First-principles data

With DFT-r2SCAN, we obtain for Sr2Cu2In [Cmmm] a bandwidth of hyperbolic dispersion of 0.00 eV and an average interband dielectric loss factor ε″ over the 800–2500 nm band of 24.
Calculations on indium selenide bromide [C2/m] with r2SCAN+rVV10 yield a hole effective mass at 28° from the normal to the ab plane of 0.34 m0 and an effective hole mass parallel to b of 3.3 m0.